First-principles data

When Al2NP (P-6m2) is calculated with MACE-MPA-0 (machine-learned potential) (remark: doubtful: it includes the strain energy of another functional's geometry), the formation energy from the elements is -0.1 eV/atom.
We ran PBE+U on AgFeZrF7 (No. 63) and found that its formation energy from the elements is -3.1 eV/atom.